First-principles data

intermetallic Ti$_3$Fe$_4$Ga (P4/mmm), neutral point defect $\mathrm{V_{Fe}}$ (8-fold site), 32-atom cell | PBEsol | mean outward shift of the defect site's first shell of neighbours -0.019 Å | largest shift of a host atom 0.046 Å
BaInGe (barium indium germanide) (P3m1), neutral point defect $\mathrm{Ge_{In}}$, 27-atom cell | r²SCAN | mean outward shift of the defect site's first shell of neighbours -0.099 Å | largest shift of a host atom 0.101 Å